[B3LYP-D4/C-PCM] first transition state in the aqueous cleavage of the Si-O bond of Si(OSiH3)2(NH2)-OSiH3 (a cluster model of silicon oxynitride) by HF2⁻, 3 further explicit waters, etchant at 1 mol/L, associative path; at this point: Si-F forms: Si-O distance (bond to the leaving group) = 1.615 Å, magnitude of the imaginary frequency = 109 cm-1, Si-F distance (forming bond) = 2.352 Å, angle between the forming bond and the bond to the leaving group = 80 degrees